Relaxed structures from a DFT study of the reaction AlI3* → AlI2* + I* on Al-terminated Al3Ta(110) precovered with 7.2 Br per nm²

They can include metastable forms and reference structures, such as a clean host or a free molecule. Learned potentials proposed many of the starting structures, and made any amorphous part.

A slab (Al66Br10Ta18), relaxed in rev-vdW-DF2 with the first 48 atoms held:
94
Lattice="10.8783 0 0 -2.7196 12.8247 0 0 0 27.5" pbc="T T F"
Al 1.36 2.138 6
Al 4.079 2.138 6
Al 6.799 2.138 6
Al 9.518 2.138 6
Al -1.36 6.412 6
Al 1.36 6.412 6
Al 4.079 6.412 6
Al 6.799 6.412 6
Al -1.36 10.687 6
Al 1.36 10.687 6
Al 4.079 10.687 6
Al 6.799 10.687 6
Al 0 0 7.36
Ta 2.72 0 7.36
Al 5.439 0 7.36
Ta 8.159 0 7.36
Ta 0 4.275 7.36
Al 2.72 4.275 7.36
Ta 5.439 4.275 7.36
Al 8.159 4.275 7.36
Al 0 8.55 7.36
Ta 2.72 8.55 7.36
Al 5.439 8.55 7.36
Ta 8.159 8.55 7.36
Al 1.36 2.138 8.72
Al 4.079 2.138 8.72
Al 6.799 2.138 8.72
Al 9.518 2.138 8.72
Al -1.36 6.412 8.72
Al 1.36 6.412 8.72
Al 4.079 6.412 8.72
Al 6.799 6.412 8.72
Al -1.36 10.687 8.72
Al 1.36 10.687 8.72
Al 4.079 10.687 8.72
Al 6.799 10.687 8.72
Ta 0 0 10.079
Al 2.72 0 10.079
Ta 5.439 0 10.079
Al 8.159 0 10.079
Al 0 4.275 10.079
Ta 2.72 4.275 10.079
Al 5.439 4.275 10.079
Ta 8.159 4.275 10.079
Ta 0 8.55 10.079
Al 2.72 8.55 10.079
Ta 5.439 8.55 10.079
Al 8.159 8.55 10.079
Al 4.069 2.139 11.413
Al 6.808 2.138 11.413
Al -1.356 6.45 11.406
Al 1.362 6.419 11.383
Al 4.075 6.39 11.393
Al 6.798 6.42 11.417
Al -1.35 10.685 11.415
Al 6.79 10.685 11.415
Al 1.348 2.184 11.581
Al 9.527 2.188 11.585
Al 1.373 10.636 11.585
Al 4.071 10.634 11.587
Ta 5.446 4.275 12.707
Ta -0.005 4.415 12.681
Ta 2.728 8.408 12.72
Ta 8.154 8.555 12.75
Al -0.001 0.013 12.912
Al 2.71 4.262 12.929
Al 8.165 4.275 12.949
Al 0.012 8.54 12.903
Al 5.436 8.525 12.911
Ta 0 12.821 12.856
Al 2.721 12.816 12.908
Ta 5.439 12.822 12.856
Al 4.113 2.22 14.087
Al 6.778 2.224 14.085
Al 1.356 6.403 14.089
Al 4.105 6.371 14.098
Al 6.81 6.405 14.134
Al 9.499 6.435 14.123
Al -1.376 10.607 14.096
Al 6.81 10.604 14.093
Al 1.653 1.16 14.991
Al 9.225 1.158 14.994
Br -0.003 3.13 15.015
Al 1.069 11.695 15.003
Al 4.369 11.69 15.002
Br 2.72 9.695 15.069
Br 5.425 6.542 16.291
Br 0.028 6.657 16.273
Br 3.159 2.537 16.456
Br 7.72 2.53 16.465
Br -0.457 10.399 16.487
Br 5.893 10.382 16.485
Br 0 0.334 16.745
Br 2.719 12.556 16.738
